First-principles data

Formula & Symmetry & Method & Result \\
\hline
Ta$_4$VW & P4/mmm & r2SCAN meta-GGA & computed E$_g$ 0.00 eV \\
CInNSi & P3m1 & HSE06 hybrid DFT & computed minimum vertical band gap 2.665 eV; directional harmonic mean hole mass ⟨1/m$_h$*⟩⁻¹ 0.555 m₀ \\
AlGeO$_3$ & P$\bar{3}$1m & MS-B86bl & electron effective mass m* 0.40 m₀ \\
HfScSi & Ima2 & PET-OMat-S (machine-learned potential) & formation energy per atom -0.61 eV atom⁻¹ \\